crystal & case & theory & remark & shortest bond from adsorbate W to surface H [Å] & largest change in W-Cl bond length on adsorption [Å] \\
\hline
Si0.5Ge0.5(100)-(2×1) with H-capped dimers (one H per dimer atom) and adsorbed WCl5 & 0.82 intact molecules per nm² & r²SCAN+rVV10 & one random arrangement of the alloy & 1.90 & 0.053 \\